rhombohedral Fe$_4$Ga$_3$Ge in R3 was studied in PBEsol, where its E$_{form}$ equals -0.15 eV/atom.